{"compound": "orthorhombic ordered Mg0.5Zn0.5O", "space_group": "No. 26", "system": "phosphorus substitutional on oxygen, an ordered alloy, on the 2a site with 2 Mg + 2 Zn neighbours at a mean 1.98 Å", "method": "HSE06", "remark": "the host's gap may be too narrow; not checked against measurements", "charge-state transition level (+5/+3) referenced to the VBM [eV]": 1.86, "charge-state transition level (+5/+3) under the CBM [eV]": 2.00, "charge-state transition level (+3/+1) referenced to the VBM [eV]": 1.88, "charge-state transition level (+3/+1) under the CBM [eV]": 1.99, "charge-state transition level (+1/0) referenced to the VBM [eV]": 2.11, "charge-state transition level (+1/0) under the CBM [eV]": 1.75}
{"compound": "wurtzite aluminum nitride", "space_group": "No. 186", "system": "osmium substitutional on aluminum, net spin 0 μB at charge +1 and 1 μB at charge 0", "method": "r2SCAN", "remark": "this method missed its lab check", "charge-state transition level (+1/0) referenced to the VBM [eV]": 2.69, "charge-state transition level (+1/0) under the CBM [eV]": 2.21}
{"compound": "rhombohedral lanthanum aluminate", "space_group": "No. 167", "system": "oxygen vacancy, net spin 0 μB at charge +2 and 1 μB at charge +1", "method": "r2SCAN", "remark": "this method missed its lab check", "charge-state transition level (+2/+1) referenced to the VBM [eV]": 2.74, "charge-state transition level (+2/+1) under the CBM [eV]": 1.65}
{"compound": "α-Al2O3", "space_group": "R-3c", "system": "Hf on Al's site next to a vacancy of Al, in its lowest form at each charge", "method": "HSE06", "remark": "not checked against measurements", "charge-state transition level (-1/-2) referenced to the VBM [eV]": 1.60, "dε(-1/-2)/dP, referenced to the VBM [meV/GPa]": 5, "pressure coefficient of EC − ε(-1/-2) [meV/GPa]": 46}
{"compound": "Ni_i in amorphous HfSiO4", "system": "mean over cells' lowest sites", "method": "DD-PBE0 on r2SCAN geometries", "remark": "not checked against measurements; a learned potential made the glass; this method may prefer other sites", "charge-state transition level (+1/-1) referenced to the VBM [eV]": 5.61}
{"compound": "alpha-quartz SiO2", "space_group": "P3221", "system": "C on O's site next to interstitial K, net spin 2 μB at charge +1 and 1 μB at charge 0, in a metastable form at charge +1", "method": "HSE06", "charge-state transition level (+1/0) referenced to the VBM [eV]": 2.13, "charge-state transition level (+1/0) under the CBM [eV]": 5.69}
{"compound": "complex of Co_Mo and a nearby H adatom in unsupported monolayer 2H-MoS2", "method": "r2SCAN+rVV10 + spin-orbit coupling", "remark": "such values missed their lab check", "charge-state transition level (+2/+1) referenced to the VBM [eV]": -0.68, "charge-state transition level (+2/+1) under the CBM [eV]": 2.41, "(+2/+1) charge transition level relative to the vacuum level [eV]": -6.81, "charge-state transition level (+1/0) referenced to the VBM [eV]": 0.28, "charge-state transition level (+1/0) under the CBM [eV]": 1.45, "(+1/0) charge transition level relative to the vacuum level [eV]": -5.85}
{"compound": "zinc-blende gallium antimonide", "system": "bismuth substitutional on gallium", "method": "G₀W₀@r2SCAN + r2SCAN+rVV10 relaxation energies", "remark": "an unsure finite-size correction; spin-orbit coupling matters here, and is left out; a charge may not be stable; not converged with the cell's size; not checked against measurements", "charge-state transition level (+2/+1) referenced to the VBM [eV]": 0.10}
{"compound": "monoclinic HfO2", "space_group": "P21/c", "system": "In on Hf's site next to interstitial Li, in its lowest form at each charge", "method": "HSEsol", "remark": "not checked against measurements", "charge-state transition level (+1/0) referenced to the VBM [eV]": 0.28, "dε(+1/0)/dP, referenced to the VBM [meV/GPa]": -3, "pressure coefficient of EC − ε(+1/0) [meV/GPa]": 14}
{"compound": "diamond cubic silicon", "system": "chlorine interstitial defect next to substitutional arsenic, net spin 1 μB at charge +1 and 0 μB at charge 0, in a metastable form at charge +1", "method": "HSE06", "remark": "it has rearranged away from the named sites; one charge is never the lowest (negative U)", "charge-state transition level (+1/0) referenced to the VBM [eV]": 0.18, "charge-state transition level (+1/0) under the CBM [eV]": 0.96}
{"compound": "C", "space_group": "Fd-3m", "system": "B on C's site next to a vacancy of C, net spin 0 μB at charge +1 and 1 μB at charge 0", "method": "HSE06", "charge-state transition level (+1/0) referenced to the VBM [eV]": 0.86, "charge-state transition level (+1/0) under the CBM [eV]": 4.43}
{"compound": "4H-silicon carbide", "system": "carbon-on-silicon antisite defect next to a boron substitutional on silicon, in its lowest form at each charge", "method": "HSE06", "remark": "the pair may not be bound; its two charges lie on unlike sites or axes; not checked against measurements", "charge-state transition level (0/-1) referenced to the VBM [eV]": 0.86, "dε(0/-1)/dP, referenced to the VBM [meV/GPa]": -16, "pressure coefficient of EC − ε(0/-1) [meV/GPa]": 19}
{"compound": "cubic ordered ZnSe0.25S0.75", "space_group": "No. 215", "system": "tin substitutional on sulfur, an ordered alloy", "method": "r2SCAN with HSE06 band edges", "remark": "an unsure finite-size correction; the host's gap may be too narrow", "charge-state transition level (+4/+2) referenced to the VBM [eV]": 0.46, "charge-state transition level (+4/+2) under the CBM [eV]": 2.58}
{"compound": "monoclinic ZrO2", "space_group": "P21/c", "system": "Ge on Zr's site next to Sr on Zr's site, in its lowest form at each charge", "method": "r2SCAN", "remark": "the pair may not be bound; its two charges lie on unlike sites or axes; not checked against measurements", "charge-state transition level (-2/-4) referenced to the VBM [eV]": 3.56, "dε(-2/-4)/dP, referenced to the VBM [meV/GPa]": 48, "pressure coefficient of EC − ε(-2/-4) [meV/GPa]": -47}
{"compound": "wurtzite zinc oxide", "space_group": "No. 186", "system": "zinc vacancy next to a silver substitutional on zinc, net spin 1 μB at charge -2 and 0 μB at charge -3", "method": "r2SCAN", "remark": "the pair isn't bound at some charges; one charge would lose its carrier to a band; this method missed its lab check", "charge-state transition level (-2/-3) referenced to the VBM [eV]": 1.61, "charge-state transition level (-2/-3) under the CBM [eV]": -0.35}
{"compound": "luzonite Ga0.75Al0.25As", "system": "bismuth substitutional on aluminum, an ordered alloy", "method": "DD-RSH-CAM", "remark": "spin-orbit coupling matters here, and is left out", "charge-state transition level (+2/+1) referenced to the VBM [eV]": 0.53, "charge-state transition level (+2/+1) under the CBM [eV]": 1.36, "charge-state transition level (+1/0) referenced to the VBM [eV]": 1.01, "charge-state transition level (+1/0) under the CBM [eV]": 0.88}
{"compound": "rutile SnO2", "space_group": "P42/mnm", "system": "Co on Sn's site, net spin 1 μB at charge 0 and 2 μB at charge -1, in a metastable form at charge -1", "method": "HISS", "remark": "a lower electronic state was found; this method missed its lab check", "charge-state transition level (0/-1) referenced to the VBM [eV]": 1.70, "charge-state transition level (0/-1) under the CBM [eV]": 2.35}
{"compound": "c-boron nitride", "system": "sulfur substitutional on nitrogen next to a sulfur substitutional on nitrogen, in its lowest form at each charge", "method": "DD-r2SCAN", "remark": "the pair may not be bound; not checked against measurements", "charge-state transition level (+2/0) referenced to the VBM [eV]": 5.71, "dε(+2/0)/dP, referenced to the VBM [meV/GPa]": 9, "pressure coefficient of EC − ε(+2/0) [meV/GPa]": -5}
{"compound": "zinc-blende ZnSe", "system": "titanium substitutional on zinc, in its lowest form at each charge", "method": "r2SCAN", "remark": "not checked against measurements", "charge-state transition level (+2/+1) referenced to the VBM [eV]": 0.31, "dε(+2/+1)/dP, referenced to the VBM [meV/GPa]": -30, "pressure coefficient of EC − ε(+2/+1) [meV/GPa]": 96}
{"compound": "ferroelectric lithium niobate", "space_group": "No. 161", "system": "manganese substitutional on lithium", "method": "DD-RSH-CAM", "remark": "less sure for a partly filled d or f shell; a less sure level; this method missed its lab check", "charge-state transition level (+1/0) referenced to the VBM [eV]": 5.30, "charge-state transition level (+1/0) under the CBM [eV]": 0.89}
{"compound": "wurtzite gallium nitride", "space_group": "No. 186", "system": "lithium substitutional on gallium next to a boron substitutional on gallium, net spin 1 μB at charge -1 and 0 μB at charge -2", "method": "HISS", "remark": "this method missed its lab check", "charge-state transition level (-1/-2) referenced to the VBM [eV]": 1.84, "charge-state transition level (-1/-2) under the CBM [eV]": 2.22}
{"compound": "zinc-blende indium phosphide", "space_group": "No. 216", "system": "palladium substitutional on indium, net spin 2 μB at charge +1 and 3 μB at charge 0", "method": "HSE06", "remark": "the same atoms are lower as another defect; the spin is unsure", "charge-state transition level (+1/0) referenced to the VBM [eV]": 0.11, "charge-state transition level (+1/0) under the CBM [eV]": 1.24}
{"compound": "stibnite antimony trisulfide", "system": "palladium substitutional on antimony, on the 4c site with 5 S neighbours at a mean 2.70 Å", "method": "r2SCAN+rVV10 with HSE06 band edges", "remark": "less sure for a partly filled d or f shell", "charge-state transition level (+1/0) referenced to the VBM [eV]": 0.37, "charge-state transition level (+1/0) under the CBM [eV]": 1.46, "charge-state transition level (0/-1) referenced to the VBM [eV]": 0.80, "charge-state transition level (0/-1) under the CBM [eV]": 1.03, "charge-state transition level (-1/-3) referenced to the VBM [eV]": 1.28, "charge-state transition level (-1/-3) under the CBM [eV]": 0.55}
{"compound": "Ru_i in amorphous MgAl2O4", "system": "mean over cells' lowest sites", "method": "r2SCAN", "remark": "not checked against measurements; a learned potential made the glass", "charge-state transition level (+4/+3) referenced to the VBM [eV]": 0.21, "charge-state transition level (+3/+2) referenced to the VBM [eV]": 1.21, "charge-state transition level (+2/+1) referenced to the VBM [eV]": 2.04, "charge-state transition level (+1/0) referenced to the VBM [eV]": 2.42, "charge-state transition level (0/-1) referenced to the VBM [eV]": 3.64}
{"compound": "ordered Hf0.5Zr0.5O2", "space_group": "No. 65", "system": "rhenium substitutional on hafnium", "method": "HSE06", "remark": "spin-orbit coupling matters here, and is left out; less sure for a partly filled d or f shell; the host's gap may be too narrow", "charge-state transition level (+3/+2) referenced to the VBM [eV]": 1.65, "charge-state transition level (+3/+2) under the CBM [eV]": 3.71, "charge-state transition level (+2/+1) referenced to the VBM [eV]": 2.19, "charge-state transition level (+2/+1) under the CBM [eV]": 3.17, "charge-state transition level (+1/0) referenced to the VBM [eV]": 2.52, "charge-state transition level (+1/0) under the CBM [eV]": 2.84}
{"compound": "MgZn3Se4", "space_group": "P-43m", "system": "P on Mg's site, an ordered alloy", "method": "r2SCAN with HSE06 band edges", "remark": "an unsure finite-size correction; a charge may not be stable; the host's gap may be too narrow", "charge-state transition level (+3/+2) referenced to the VBM [eV]": 0.42, "charge-state transition level (+3/+2) under the CBM [eV]": 2.22}
{"compound": "germanium-I", "system": "substitutional carbon next to substitutional bismuth, in its lowest form at each charge", "method": "DD-r2SCAN", "charge-state transition level (0/-1) referenced to the VBM [eV]": 0.55, "dε(0/-1)/dP, referenced to the VBM [meV/GPa]": 17, "pressure coefficient of EC − ε(0/-1) [meV/GPa]": 32}
{"compound": "WO3", "space_group": "P21/c", "system": "Be on W's site", "method": "r2SCAN with HSE06 band edges", "remark": "the carriers may be the host's own; a charge may not be stable; the host's gap is unsure; the carriers probably lie mostly on the host's atoms", "charge-state transition level (+2/+1) referenced to the VBM [eV]": 0.41, "charge-state transition level (+2/+1) under the CBM [eV]": 2.70}
{"compound": "silver interstitial in hydrogenated silicon nitride glass (SiN:H), 20 at.% hydrogen", "system": "mean over cells' lowest sites", "method": "r2SCAN+rVV10 on r2SCAN geometries", "remark": "not checked against measurements; the glass is a bond-switching model; the guest binds to a flaw of the glass in some cells", "charge-state transition level (+1/-1) referenced to the VBM [eV]": 2.22}
{"compound": "InAl3P4", "space_group": "P-43m", "system": "K on In's site, an ordered alloy", "method": "HSE06", "remark": "the host's gap may be too narrow", "charge-state transition level (+1/0) referenced to the VBM [eV]": 0.57, "charge-state transition level (+1/0) under the CBM [eV]": 1.83, "charge-state transition level (0/-1) referenced to the VBM [eV]": 0.99, "charge-state transition level (0/-1) under the CBM [eV]": 1.42, "charge-state transition level (-1/-2) referenced to the VBM [eV]": 1.39, "charge-state transition level (-1/-2) under the CBM [eV]": 1.01}
{"compound": "cubic ordered AlSb0.75As0.25", "space_group": "No. 215", "system": "vanadium substitutional on aluminum, an ordered alloy", "method": "DD-RSH-CAM", "remark": "spin-orbit coupling matters here, and is left out; less sure for a partly filled d or f shell; this method missed its lab check", "charge-state transition level (0/-1) referenced to the VBM [eV]": 0.65, "charge-state transition level (0/-1) under the CBM [eV]": 0.82}
{"compound": "Ga3AlP4", "space_group": "P-43m", "system": "Zr on Al's site, an ordered alloy", "method": "G₀W₀@r2SCAN + r2SCAN relaxation energies", "remark": "less sure for a partly filled d or f shell; not converged with the cell's size; not checked against measurements", "charge-state transition level (+1/0) referenced to the VBM [eV]": 1.67}